- C2H4 on the Si(100)-(2×1):Cl surface, one Cl on every dimer atom, coverage 0.85 per nm², intact: RPBE-D3//r2SCAN+rVV10 (remark: not checked against measurements; at best metastable, as a reacted form is lower in r2SCAN+rVV10) adsorption energy (negative if bound) -0.17 eV
- CH3NCH2 adsorbed on Al/Ni-terminated NiAl(110): r2SCAN+rVV10//rev-vdW-DF2 (remark: the same calculation in rev-vdW-DF2 missed its lab check) adsorption energy (negative if bound) -1.30 eV, formation energy (against CH4(g), NH3(g) and H2(g)) 2.19 eV
- SnCl4 adsorbed on bare anatase TiO2(101), coverage 0.86 per nm², intact: rev-vdW-DF2//r2SCAN+rVV10 (remark: not checked against measurements) adsorption energy (negative if bound) -1.22 eV
- RhCl(CO)2 adsorbed on Rh(111) precovered with 6.0 H per nm², 1.01 nm² cell: r2SCAN+rVV10//rev-vdW-DF2 (remark: the same calculation in rev-vdW-DF2 missed its lab check on clean surfaces; the slab's lower magnetic state isn't used) adsorption energy (negative if bound) -3.90 eV, change in adsorption energy from the clean surface (positive if weaker) 0.24 eV
- CF adsorbed on a bare NiSi(010) slab, Pnma convention with the shortest lattice constant along b, coverage 0.89 per nm², intact: rev-vdW-DF2 (remark: not checked against measurements; the thin slab distorts; the surface is metastable, as it has a lower form; a bond of the surface opens) adsorption energy (negative if bound) -4.45 eV
- cyclo-CH2CH2CH2CHCH_ads at the Mo(321) surface: rev-vdW-DF2 (remark: this method missed its lab check) adsorption energy (negative if bound) -1.89 eV, formation energy (against CH4(g) and H2(g)) 2.92 eV
- CH3NCH2 adsorbed on Si-terminated NbSi2(10-12): RPBE//rev-vdW-DF2 (remark: the same calculation in rev-vdW-DF2 missed its lab check) adsorption energy (negative if bound) -0.87 eV, formation energy (against CH4(g), NH3(g) and H2(g)) 2.45 eV
- H2S adsorbate on a clean MgO(100) substrate, coverage 0.71 per nm², intact: RPA@PBEsol//r2SCAN+rVV10 (remark: at best metastable, as a reacted form is lower in r2SCAN+rVV10) adsorption energy (negative if bound) -0.16 eV
- PH3 adsorbed on hydroxylated monoclinic ZrO2(-111) with 4.5 × 10¹⁴ bridging OH per cm², coverage 0.75 per nm², intact: ωB97M-V//r2SCAN+rVV10 (remark: not checked against measurements) adsorption energy (negative if bound) -0.62 eV
- Ru(cymene)(tmm) adsorbed on Ru(0001) precovered with 7.5 O per nm², 1.59 nm² cell, cymene: p-cymene, tmm: trimethylenemethane: rev-vdW-DF2 (remark: this method missed its lab check on clean surfaces) adsorption energy (negative if bound) -1.58 eV, change in adsorption energy from the clean surface (positive if weaker) 0.22 eV
- Ga(CH3)3 on bare Ta(110), coverage 0.81 per nm², intact: rev-vdW-DF2 (remark: the same calculation in r2SCAN+rVV10 missed its lab check; at best metastable, as a reacted form is lower in r2SCAN+rVV10) adsorption energy (negative if bound) -1.71 eV
- HF adsorbate on a clean GaP(110) substrate, coverage 0.80 per nm², intact: HSE06-D3//r2SCAN+rVV10 (remark: the same calculation in r2SCAN+rVV10 missed its lab check) adsorption energy (negative if bound) -0.58 eV
- Si-terminated hexagonal MoSi2(10-11) with adsorbed MoOCl2: r2SCAN+rVV10//rev-vdW-DF2 (remark: the same calculation in rev-vdW-DF2 missed its lab check) adsorption energy (negative if bound) -4.38 eV, formation energy (against Mo(s), HCl(g), H2O(g) and H2(g)) -3.42 eV
- CO on clean Co(0001), coverage 1.19 per nm², intact: RPBE (remark: the same calculation in r2SCAN+rVV10 missed its lab check) adsorption energy (negative if bound) -1.26 eV
- adsorbed GeCl4 on the distorted bare c-TaN(100) surface, coverage 0.65 per nm², intact: r2SCAN+rVV10 (remark: this method missed its lab check; partly dissociated, with a bond stretched by over 18%; the thin slab distorts; the surface is metastable, as it has a lower form; at best metastable, as a reacted form is lower in r2SCAN+rVV10) adsorption energy (negative if bound) -6.35 eV
- disilazane adsorbed on bare Cu(111), coverage 1.14 per nm², intact: r2SCAN+rVV10 (remark: this method missed its lab check) adsorption energy (negative if bound) -1.24 eV
- EtSH adsorbed on hydroxylated monoclinic HfO2(-111), with 2.3 terminal OH, 2.3 bridging OH and 2.3 H2O per nm², coverage 0.76 per nm², intact: HSE06-D3//r2SCAN+rVV10 (remark: not checked against measurements) adsorption energy (negative if bound) -1.00 eV
- Si2Cl6 on the Ge(100)-(2×1):Cl surface, one Cl on every dimer atom, coverage 0.78 per nm², intact: RPBE-D3//r2SCAN+rVV10 (remark: not checked against measurements) adsorption energy (negative if bound) -0.32 eV
- isobutane adsorbed on hydroxylated α-Al2O3(0001), with 15.3 bridging OH per nm², coverage 0.73 per nm², intact: RPBE-D3//r2SCAN+rVV10 (remark: not checked against measurements) adsorption energy (negative if bound) -0.43 eV
- DMAC (AlMe2Cl) on bare In0.5Ga0.5As(110), coverage 0.69 per nm², intact: RPBE-D3//r2SCAN+rVV10 (remark: the same calculation in r2SCAN+rVV10 missed its lab check; the alloy is an ordered stand-in; counts from the monomer, though the vapour can be largely dimers) adsorption energy (negative if bound) -1.37 eV
- EtNH2 adsorbed on bare RuAl(110), coverage 1.00 per nm², intact: r2SCAN+rVV10 (remark: this method missed its lab check) adsorption energy (negative if bound) -1.48 eV
- CoCp(CO)2 adsorbed on a free sheet of graphene, coverage 0.77 per nm², intact: r2SCAN+rVV10 (remark: not checked against measurements) adsorption energy (negative if bound) -0.53 eV
- SiMe4 adsorbed on W(110), with half a layer of O in threefold hollows (2×1), coverage 0.88 per nm², intact: rev-vdW-DF2 (remark: not checked against measurements) adsorption energy (negative if bound) -0.42 eV
- MeOH adsorbed on hydroxylated rutile SnO2(110), with 4.7 terminal OH and 4.7 bridging OH per nm², coverage 0.78 per nm², intact: HSE06-D3//r2SCAN+rVV10 (remark: not checked against measurements; depends on the slab's thickness) adsorption energy (negative if bound) -0.68 eV